First-principles data

Crystal	Space group	Case	Method	Theoretical lowest direct bandgap [eV]
Ba$_{2}$Bi$_{2}$O$_{7}$	C2/m, #12	under biaxial strain of -3.6% in the (010) plane	GW (G0W0 from r2SCAN)	3.181